Sc5Ni2Al3 (Cmcm, no. 63) by PBEsol -> square-wire resistivity ρ (w = 8 nm, T = 300 K) 94.6 uOhm cm
YZrN2 (R-3m) by PBEsol -> square-wire resistivity ρ (w = 8 nm, T = 300 K) 26.7 uOhm cm
VTc2Si (Fm-3m, no. 225) by PBEsol -> square-wire resistivity ρ (w = 8 nm, T = 300 K) 22.8 uOhm cm
Ti2AlN (P63/mmc, no. 194) by PBEsol -> square-wire resistivity ρ (w = 8 nm, T = 300 K) 30.1 uOhm cm
Ti2InC (P63/mmc) by PBEsol -> square-wire resistivity ρ (w = 8 nm, T = 300 K) 18.2 uOhm cm
TiWB2 (Amm2, no. 38) by PBEsol -> square-wire resistivity ρ (w = 8 nm, T = 300 K) 25.5 uOhm cm
La3Pd4Ge4 (Immm, no. 71) by PBEsol -> square-wire resistivity ρ (w = 8 nm, T = 300 K) 79.6 uOhm cm
Sc4TiN5 (I4/mmm) by PBEsol -> square-wire resistivity ρ (w = 8 nm, T = 300 K) 46.2 uOhm cm
Ti3GeC (Cmcm, no. 63) by PBEsol -> square-wire resistivity ρ (w = 8 nm, T = 300 K) 21.7 uOhm cm
BaPdGe (P213, no. 198) by PBEsol -> square-wire resistivity ρ (w = 8 nm, T = 300 K) 103.4 uOhm cm
Nb3SiC (Cmcm, no. 63) by PBEsol -> square-wire resistivity ρ (w = 8 nm, T = 300 K) 29.4 uOhm cm
FeB-type TiSi (Pnma) by PBEsol -> square-wire resistivity ρ (w = 8 nm, T = 300 K) 55.3 uOhm cm
Ti4C3N (R-3m, no. 166) by PBEsol -> square-wire resistivity ρ (w = 8 nm, T = 300 K) 30.2 uOhm cm
Ti2Nb3B6 (Cmmm, no. 65) by PBEsol -> square-wire resistivity ρ (w = 8 nm, T = 300 K) 25.5 uOhm cm
KBi2 (Fd-3m, no. 227) by PBEsol -> square-wire resistivity ρ (w = 8 nm, T = 300 K) 46.5 uOhm cm
ScTi2N2 (Immm, no. 71) by PBEsol -> square-wire resistivity ρ (w = 8 nm, T = 300 K) 31.7 uOhm cm
titanium(II) oxide (P-62m, no. 189) by PBEsol -> square-wire resistivity ρ (w = 8 nm, T = 300 K) 56.3 uOhm cm
AgBr2 (C2/m, no. 12) by PBEsol -> square-wire resistivity ρ (w = 8 nm, T = 300 K) 104.4 uOhm cm
Pt2RhGe (Fmmm, no. 69) by PBEsol -> square-wire resistivity ρ (w = 8 nm, T = 300 K) 54.7 uOhm cm
lanthanum tritelluride (Cmcm, no. 63) by PBEsol -> square-wire resistivity ρ (w = 8 nm, T = 300 K) 38.2 uOhm cm
ScHf6N8 (Fm-3m, no. 225) by PBEsol -> square-wire resistivity ρ (w = 8 nm, T = 300 K) 23.0 uOhm cm
Sc3SbTe2 (P-3m1, no. 164) by PBEsol -> square-wire resistivity ρ (w = 8 nm, T = 300 K) 56.8 uOhm cm
La5Ni2Al3 (Cmcm, no. 63) by PBEsol -> square-wire resistivity ρ (w = 8 nm, T = 300 K) 190.8 uOhm cm
ZrGeTe (P4/nmm, no. 129) by PBEsol -> square-wire resistivity ρ (w = 8 nm, T = 300 K) 62.9 uOhm cm